First-principles data

Crystal & Method & Remark & Forward barrier E$_{a}$,fwd, referenced to the adsorbed reactant [eV] & Transition-state level on the energy profile, with the gas-phase reactant as zero [eV] \\
\hline
dissociation of adsorbed SiClF$_{3}$ into adsorbed SiClF$_{2}$ and F on Mo/Si-terminated tetragonal MoSi$_{2}$(110) & optB88-vdW//rev-vdW-DF2 & the same calculation in rev-vdW-DF2 missed its lab check; DFT didn't follow the whole path & 0.54 & 0.02 \\